We ran HSE06 on a germanium vacancy defect adjacent to a fluorine interstitial defect (Vac(Ge)–F(i)) in zinc blende Si0.5Ge0.5 (F-43m, cubic) (an ordered alloy, charge -1, spin 1, about Cs symmetry, nucleus: F with 1 Si at 1.63 Å, part of the defect, 2.84 Å from the atom with the most spin) (remark: rough, as it's sensitive to the k-mesh; in a test radical the isotropic part was over 25% off the all-electron value) and found that its isotropic ¹⁹F hyperfine coupling a is -4.13 MHz and its axial ¹⁹F hyperfine coupling b (A∥ = a + 2b) is -5.83 MHz.